V₃Sb₇ [Im3̄m] by r2SCAN => volume 21.8 Å³ per atom
TaRe₂ [I4/mmm] by PET-OMat-S (machine-learned potential) => formation energy -0.10 eV per atom
SrCaTa₂O₆ [I4̄2m], under biaxial strain of -1.5% in the (110) plane by PBEsol => calculated band gap 0.00 eV
ceria (CeO2) [Fm-3m] by HSE03 => calculated band gap 3.42 eV [measured: band gap = 3.2 eV (approximate value)]